Calculated properties

formula; case; theory; remark; work function of the uncoated surface [eV]
bare Al(111); ordered monolayer of the carboxylic acid C19H38O2 (R-COOH → RCOO* + ½ H2, R = octadecyl), 3.63 molecules per nm², 1 per cell; optB88-vdW on rev-vdW-DF2 geometries; "not checked against measurements; noisy by about 0.05 eV"; 4.22
pristine (111) facet of Ir; ordered monolayer of the alcohol C12H26O (R-OH → RO* + ½ H2, R = dodecyl), molecular coverage 4.49 nm⁻², 2 per periodic cell; rev-vdW-DF2; not checked against measurements; 5.78